Calculated properties

| Crystal | Space group | Case | Functional | Remark | Result |
|---|---|---|---|---|---|
| TaS₂ (tantalum disulfide) | - | two-dimensional crystal | WC | doubtful | density of electronic states g(E) within roughly 0.4 eV on either side of the Fermi level 0.450 states/eV per atom |
| Pb3SnO4 | Pmm2 | sheet, 1 layer | rev-vdW-DF2 | doubtful | electron affinity χ 2.81 eV |